Calculations on substitutional Ni on the Zn site in ilmenite-type ZnTiO3 (R-3, rhombohedral) (25% Ni) with LAK yield a cell spin magnetic moment of 2 μ_B and a maximum site-projected spin moment of 1.688 μ_B.
With HSE06 hybrid DFT, we obtain for cubic Ba2RuH6 (Fm-3m, cubic) a calculated largest energy gap near the Fermi level of 3.199 eV and a calculated gap between the highest occupied and lowest unoccupied levels of 3.199 eV.
With r2SCAN meta-GGA, we obtain for substitutional Zr on the La site in tetragonal La2Cu2O5 (P4_2/m, tetragonal) (1 in 8) a substitution energy E_sub of 0.02 eV.
With AM05, we obtain for Ca3IrIn3Ge2 (P31m) a mean density of states in a window of roughly ±0.4 eV centred on E_F of 0.519 states/eV per atom.